DFT results

| compound | space group | system | theory | surface energy [J/m2] |
|---|---|---|---|---|
| Nb2PtGa3 | P63/mmc | (10-11) surface, ending in half a plane of Pt over 2 Ga | r²SCAN | 1.87 |